Simulation summary

Calculations on a Ru atom (in C5H5Ru; bonded to 5 C, and to 3 O of the surface) of the adsorbed product of the step O-H* + RuCp2 → O-Ru(C5H5)* + CpH on hydroxylated α-Al2O3 (0001) facet with bridge-bonded OH at a surface concentration of 15.3/nm² (adsorbed at a surface density of 0.73 × 10¹⁴ per cm²) with HSE06 ΔSCF on r2SCAN+rVV10 geometries (remark: its lab check passed, but had no case like this; its calibration, in a metal, may not carry over; the product may have lower forms; less sure for a transition metal in a compound) yield an E_B(Ru 3d5/2) (adsorbate-free surface E_vac = 0, calibrated to one experimental line) of 284.58 eV. Calculations on gaseous HfCpBr3 (name: tribromo(cyclopentadienyl)hafnium) with binary-encounter-Bethe (BEB) theory on Hartree-Fock orbitals with an ωB97M-V threshold (remark: not checked against measurements; Hartree-Fock's electronic state may differ from DFT's) yield a total electron impact ionisation cross-section at 10 eV of 0.127 Å², a total electron impact ionisation cross-section at 12 eV of 1.07 Å², a total electron impact ionisation cross-section at 15 eV of 4.76 Å², a total electron impact ionisation cross-section at 20 eV of 10.7 Å², a total electron impact ionisation cross-section at 30 eV of 18.5 Å² and a total electron impact ionisation cross-section at 50 eV of 24.3 Å². With transition-state theory on optB88-vdW//r2SCAN+rVV10, we obtain for the reaction [C4H10O3P]H* + Hf(OtBu)4 → [C4H10O3P]Hf(OtBu)3* + tBuOH (Hf(OtBu)4 = tetrakis(tert-butoxo)hafnium) at a full inhibitor layer of butylphosphonic acid (bound by BuPO3H2 + OH* → PC4H10O3* + H2O; 3.3 per nm²) on amorphous HfO2 film surface with an areal OH density of 6.7/nm² (at a gas pressure of 10 Pa, in a 1.19 nm² simulation cell) (remark: not checked against measurements; crowded by its periodic images; one patch of a glass that a learned potential made; with estimated vibrations) an Arrhenius activation energy of the reaction from the adsorbed state at 250 °C of 1.41 eV and a base-10 logarithm of the unimolecular rate constant from the adsorbed state in s⁻¹ at 250 °C of -3.2. Calculations on Cu2HfIn (Fm-3m, no. 225) with PBEsol + Boltzmann transport with electron-phonon scattering (remark: the same calculation in r2SCAN missed its lab check on Hall coefficients for a constant mean free path) yield an ordinary Hall coefficient R_0 in the weak-field limit at 295 K (negative for electron-like carriers) of -2.81 ×10⁻¹⁰ m³/C and a 295 K carrier Hall mobility (phonon scattering only) of 22 cm² V⁻¹ s⁻¹. With one-shot HSE06 on r2SCAN+rVV10 orbitals and geometries, we obtain for a vacuum-separated Hf0.5Zr0.5O2 (100) slab containing 6 cation planes and constructed from the non-centrosymmetric orthorhombic structure (space group Pca2_1) (polar axis c, Hf and Zr in alternate planes, 1×2 cell, bare, doped with 2 N for O and 1 O vacancy per 51 Å² cell, dopants in the second cation layer at the face with the lower vacuum level before doping) (remark: the same calculation in r2SCAN+rVV10 missed its lab check; the doped film is only metastable with the dopants in the middle) a segregation energy relative to the middle of the film (negative if favorable) of -0.241 eV per N. With transition-state theory on rev-vdW-DF2//r2SCAN+rVV10, we obtain for the reaction [C4H10O3Si]H* + Ru(EtCp)2 → [C4H10O3Si]Ru(EtCp)* + EtCpH (Ru(EtCp)2 = bis(ethylcyclopentadienyl)ruthenium) at a full inhibitor layer of butyltrihydroxysilane (bound by Si(nBu)(OH)3 + NH2* → SiC4H11O3* + NH3; 3.4 per nm²), less one molecule per cell, on amorphous Si3N4 with 4.3 NH2 and 4.3 NH per 100 Å² of surface (at a gas pressure of 10 Pa, in a 1.16 nm² simulation cell) (remark: not checked against measurements; its edge-sharing tetrahedra may be unusually reactive; one patch of a glass that a learned potential made; the reference layer relaxed to a lower form; the slab has a lower form; with estimated vibrations) an Arrhenius activation energy of the reaction from the adsorbed state at 250 °C of 2.10 eV, a base-10 logarithm of the unimolecular rate constant from the adsorbed state in s⁻¹ at 250 °C of -7.3, a log10 of the rate constant of the reverse reaction in s⁻¹ at 250 °C of 4.9, an Arrhenius activation energy of the gaseous product's desorption step, 250 °C of 1.71 eV, a 250 °C desorption rate constant of the gaseous product, as log10(k/s⁻¹) of 2.0 and a log₁₀ of the forward reaction rate per surface site (s⁻¹) at 250 °C, back reaction ignored of -11.0. With rev-vdW-DF2, we obtain for the C penetration TS at NiSi(111) (Ni/Si-terminated) (axes b < a < c, 1.3 C atoms/nm², between its most stable site on the surface and that up to 2.15 Å deep) (remark: the saddle leads to a state with a displaced host atom) a lower frequency of the two C modes orthogonal to the reaction coordinate in a rigid host of 369 cm⁻¹ and a C vibrational frequency (higher of two transverse modes, frozen lattice) of 645 cm⁻¹. Calculations on a surface Ga atom (bonded to 4 O, and to Cl of the adsorbate; 2.0 Å below the adsorbate-free surface's top heavy atom) beside reacted TaCl5 (split into Cl4Ta (on In and O) and Cl (on Ga)) on amorphous InGaZnO4 with 6.9 OH per nm² (coverage 0.86 per nm²) with HSE06 ΔSCF on r2SCAN+rVV10 geometries (remark: its lab check passed, but had no case like this; one small patch, and a learned potential made the glass; the surface is metastable, as it has a lower form; its calibration, in a metal, may not carry over; other products may be lower) yield an E_B(Ga 2p3/2) (adsorbate-free surface E_vac = 0, calibrated to one experimental line) of 1122.08 eV. Calculations on the reaction Si-O + HCl → Si-Cl + H-O of one molecule with one Si-O bond in porous organosilicate glass (SiCOH) with two methyl groups to three Si (modelled as Si27C18O45H54) (at one 1.63 Å bond picked for a low product, with the attacked Si bonded to 3 O and 1 C, and the leaving O to 2 Si at an angle of 151° to the bond, in the product) with r2SCAN+rVV10 (remark: the glass is a bond-switching model) yield an attacked-Si Bader charge of 3.08 e, a q_Bader(leaving O) of -1.48 e, an AIM charge on the chlorine atom from the reactant molecule of -0.77 e and a Bader charge of the transferred hydrogen of 0.65 e. Calculations on a Zn atom (bonded to 5 O; 2.52 Å from the defect) at an O vacancy (charge 0; the missing O was bonded to 2 In, 1 Ga and 1 Zn; nearest metals Ga at 1.3 Å, In at 2.0 Å, In at 2.4 Å, Zn at 2.5 Å and In at 3.5 Å) in In-Ga-Zn oxide (amorphous, 4:1:1 metal atomic ratio) with LAK on r2SCAN geometries (remark: such values missed their lab check; a learned potential made the glass) yield a ⁶⁷Zn NMR quadrupolar coupling parameter C_Q of -32.0 MHz. Calculations on the reaction P-O + HCl → P-Cl + H-O of one molecule with one P-O bond in glassy phosphosilicate network of composition Si32P4O74 with 0.125 P atoms per Si (lowest among the bonds of this kind examined) with rev-vdW-DF2 on r2SCAN+rVV10 geometries (remark: barely checked against measurements; the glass is a bond-switching model; probably about 0.2 eV too low, to judge by coupled cluster on molecules; a higher saddle may lie on the way) yield a ΔE‡ (relative to the separated gas molecule and glass) of 1.21 eV. Calculations on the pure-edge Lomer dislocation with b = a/2⟨110⟩ in cadmium(II) telluride (F-43m, no. 216) (dislocation with b = 1/2⟨110⟩ lying along ⟨110⟩ in the (001) slip plane, lowest-lying core structure located, periodic dipole model, 23 Å between cores) with dielectric-dependent r2SCAN hybrid on r2SCAN geometries (remark: not checked against measurements; the cell has little or no gap, so it may not be converged; the crystal between the cell's cores is strongly sheared) yield a mean line energy of the Cd and Te cores, including core and elastic contributions of 0.716 eV/Å. Calculations on a rutile cell of 16 TiO2 formula units with substitution of 1 Y for Ti and 1 F for O (Cm symmetry, lowest in energy of the configurations tested, zero-stress cell, axes as in ideal rutile (a ≤ b), single domain at constant strain and 0 K) with r2SCAN+rVV10 with PBEsol's Born charges and ε∞ (remark: this method missed its lab check; the rutile cell can't hold a distortion that may lower it; functionals disagree on how polar it is; seems to include a switch that may be irreversible; the cell is polar, so this may be a frozen ferroelectric's response; undoped rutile TiO2 comes out much too soft) yield a large-signal permittivity along b over ±1 MV/cm of 240, an induced polarization along b at 1 MV/cm (stiffer sense) of 16.32 μC cm⁻², a dielectric energy density at 1 MV/cm applied in the less easily polarised sense of the b axis of 6.43 J/cm³, a field-induced polarization at 1 MV/cm along b in the softer sense of 26.07 μC cm⁻² and an energy storage density at 1 MV/cm along b, in the softer direction of 7.67 J/cm³. Calculations on the 1/2⟨111⟩ 71° mixed dislocation in Fe (Im-3m) (Burgers vector 1/2⟨111⟩, line along ⟨111⟩, glide plane (110), dipole array with cores 21 Å apart) with RPBE (remark: not checked against measurements) yield a dislocation core energy with the core cutoff radius set to b of 0.323 eV/Å, a dislocation energy per unit length, including core and elastic contributions of 0.948 eV/Å, a Kb²/4π of 0.320 eV/Å and a dislocation formation volume per unit length of 4.4 Å³/Å. Calculations on the reaction HF(g) → HF(surface, split or whole) on surface-fluorinated wurtzite ZnO(0001) bearing 5.6 × 10¹⁴ bridging F/cm², after adsorption of 7.4 × 10¹⁴ HF molecules/cm² (1.08 nm^2 surface supercell) with r2SCAN+rVV10 (remark: not checked against measurements; a rebuilt layer, which a real surface needn't reach; the polar slab has an unscreened field) yield a mean differential reaction energy over the range from zero to this coverage of -1.43 eV and a mean differential reaction energy over the coverage step from 5.6 per nm² to this coverage of -0.82 eV. Calculations on the SiHI3 adsorbate on the Co/Si-terminated CoSi(100) facet with optB88-vdW//rev-vdW-DF2 (remark: the same calculation in rev-vdW-DF2 missed its lab check on binding energies; an adsorbate has partly split; some starts fell apart, so it may be short-lived) yield a ΔG_ads (harmonic approximation, 200 °C, 10 Pa) of -1.49 eV, a ΔG_ads (harmonic approximation, 300 °C, 10 Pa) of -1.21 eV and a ΔG_ads (harmonic approximation, 400 °C, 10 Pa) of -0.94 eV.